First-principles data

When Au2CuSn in R3m is calculated with PET-OMAD-S (machine-learned potential), the wavenumber of the lowest-lying optical phonon at the Brillouin zone centre (negative if imaginary) is 77.37 cm-1.
We ran DFT-LDA on InScS2 in R-3m and found that its wavenumber of the lowest-lying optical phonon at the Brillouin zone centre (negative if imaginary) is 55.59 cm-1.
When GaTeH in P-1 is calculated with r²SCAN+rVV10, the wavenumber of the lowest-lying optical phonon at the Brillouin zone centre (negative if imaginary) is 43.31 cm-1.
We ran HSE06 hybrid DFT on CoFeB2 in Amm2 (remark: doubtful) and found that its wavenumber of the lowest-lying optical phonon at the Brillouin zone centre (negative if imaginary) is 208.0 cm-1.
We ran HSE06 hybrid DFT on ZnCu2GeS3Te in Cm (under +3% shear between [001] and [010]) and found that its wavenumber of the lowest-lying optical phonon at the Brillouin zone centre (negative if imaginary) is 71.10 cm-1.
We ran HSE06 hybrid DFT on Mo2C in R-3m and found that its wavenumber of the lowest-lying optical phonon at the Brillouin zone centre (negative if imaginary) is 164.4 cm-1.
We ran SevenNet-l3i5 (machine-learned potential) on Mg2ZrZn6 in P6/mmm and found that its wavenumber of the lowest-lying optical phonon at the Brillouin zone centre (negative if imaginary) is 63.71 cm-1.
We ran r2SCAN meta-GGA on RhNiMg4 in Cmmm (-2% isotropic strain within the (010) plane) and found that its wavenumber of the lowest-lying optical phonon at the Brillouin zone centre (negative if imaginary) is 138.4 cm-1.